Computed values

DFT-HSE06 predicts that a missing oxygen atom (VO) in rutile TiO2 (charge +1, spin 1/2, about Cs symmetry, nucleus: Ti with 6 O at 1.87 to 2.02 Å, 2.82 Å from the atom with the most spin) (remark: hardly checked against measurements for such a metal; the defect's images may have set the spin's place; much of the isotropic part may be the PAW potential's error; its structure isn't quite that of the measured centre; the orbital term is left out, and may be large) has a smallest-magnitude principal value of the ⁴⁷Ti hyperfine tensor of -0.12 MHz, a principal titanium-47 hyperfine parameter of intermediate magnitude of 2.69 MHz, a principal value of A(⁴⁷Ti) with the largest magnitude of 5.35 MHz and a core-polarization (CP) term of the ⁴⁷Ti contact hyperfine interaction of 6.06 MHz.